(001) Cl5 Cs1 Ge2 surface [Pmn2_1] by r²SCAN+rVV10 → surface formation energy 0.2 J/m^2